trigonal IrRhInO₆ in No. 163
functional: r²SCAN
second-order elastic constant C11: 294 GPa
second-order elastic constant C12: 166 GPa
second-order elastic constant C13: 140 GPa
second-order elastic constant C33: 188 GPa
second-order elastic constant C44: 84.3 GPa
second-order elastic constant C15: -11.3 GPa

monoclinic Zr₂MnTl₂Se₆ in No. 12
functional: r2SCAN+rVV10 shifted to the HSE06 gap
n∞: 3.10
ion-clamped dielectric constant: 9.62
RI at 589 nm: 3.44
birefringence Δn at long wavelengths: 0.073
birefringence Δn at 589 nm: 0.420
direct absorption onset at α = 1 μm⁻¹: 1.60 eV

tetragonal BiNi₂Sc₂ in No. 127
functional: r²SCAN
abs(CQ) for Ni: 19.9 MHz
highest ν_NQR(Ni): 10.5 MHz
Bi-site Vzz: 22.2 ×10²¹ V/m²
EFG asymmetry parameter η at the Bi site: 0.00
abs(CQ) for Bi: 227 MHz
highest ν_NQR(Bi): 37.8 MHz

tetragonal Cu₂La₅Sb in No. 140
functional: r²SCAN
average volume per atom: 29.4 Å³ per atom

monoclinic HgTlRbCl₄ in No. 11
functional: r2SCAN+rVV10
density-of-states mass of conduction electrons: 2.2 m_e
Nc at 300 K: 8e+19 cm⁻³
energy separation to the next conduction band: 0.16 eV
hole effective mass mp*: 4.8 m_e
density-of-states mass md* for holes: 7.4 m_e
valence-band effective DOS at 300 K: 5.1e+20 cm⁻³

SrPt2Ga2 in I4/mmm
functional: r²SCAN
Pt–Ga nearest-neighbor distance: 2.52 Å
Sr–Ga nearest-neighbor distance: 3.27 Å

Rb2Y2US6 in C2/m
functional: r2SCAN+rVV10
density-of-states mass of conduction electrons: 15 m_e
Nc at 300 K: 1.4e+21 cm⁻³
ΔE to next CB (same spin): 0.19 eV
density-of-states mass md* for holes: 20 m_e
valence-band effective DOS at 300 K: 2.3e+21 cm⁻³
separation of the two highest valence bands in the VBM spin channel: 0.01 eV

BaMgRhSi in P4/nmm
functional: r²SCAN
imaginary part of the dielectric constant due to interband transitions at 0.5 eV: 35
imaginary part of the dielectric constant due to interband transitions at 0.75 eV: 29
imaginary part of the dielectric constant due to interband transitions at 1 eV: 31
imaginary part of the dielectric constant due to interband transitions at 1.25 eV: 23
imaginary part of the dielectric constant due to interband transitions at 1.5 eV: 13
imaginary part of the dielectric constant due to interband transitions at 2 eV: 8.0

triclinic C₁₁H₁₀CdN₂O₅ in No. 2
functional: r2SCAN+rVV10
density-of-states mass of conduction electrons: 6.7 m_e
Nc at 300 K: 4.3e+20 cm⁻³
energy separation to the next conduction band: 0.10 eV
hole effective mass mp*: 11 m_e
density-of-states mass md* for holes: 9.0 m_e
valence-band effective DOS at 300 K: 6.8e+20 cm⁻³

orthorhombic HfCoSr₄O₈ in No. 65
functional: r2SCAN+U shifted to the HSE06 gap
refractive index for 589 nm light polarised parallel to the a-axis: 2.19
nb(589 nm): 2.28
nc(589 nm): 2.18

monoclinic U₃Cs₄Si₄O₁₇ in No. 8
functional: r2SCAN+U
spin splitting between the valence band edges: 2.31 eV
energy of the other spin channel's band edge above the conduction band minimum: 0.37 eV

monoclinic NdK₃P₂S₈ in No. 14
functional: r2SCAN+rVV10 shifted to the HSE06 gap
remark: 4f levels left out
direct absorption onset at α = 1 μm⁻¹: 3.82 eV
calculated onset energy in excess of the band gap Eg: 0.36 eV
direct absorption onset at α = 10 μm⁻¹: 4.30 eV
direct-transition absorption coefficient α(589 nm): 0.00 per μm
ideal solar cell efficiency for a 0.5 μm thick absorber with direct absorption only: 0.4 %

YSc2Ag6 in C2/m
functional: r²SCAN
mean interband ε″ (800–2500 nm): 31

rhombohedral InCeTe₂ in No. 166
functional: r2SCAN+rVV10
In-site Vzz: -0.58 ×10²¹ V/m²
EFG asymmetry parameter η at the In site: 0.01
abs(CQ) for In: 10.8 MHz
highest ν_NQR(In): 1.80 MHz
Te-site Vzz: 4.76 ×10²¹ V/m²
EFG asymmetry parameter η at the Te site: 0.00

triclinic YKHP₃O₁₀ in No. 2
functional: r²SCAN
band gap pressure coefficient: 90.1 meV/GPa
calculated derivative of the band gap with respect to ln V: -3.77 eV
calculated direct-gap volume deformation potential aV: -4.34 eV
hydrostatic bulk modulus: 41.9 GPa

Sr6Se5 in C2/m
functional: r2SCAN+rVV10
Pugh's ratio B/G: 1.49
compressional wave velocity: 4.18 km/s
transverse speed of sound: 2.49 km/s
average acoustic velocity: 2.75 km/s
TD: 256 K
κ_min: 0.50 W m-1 K-1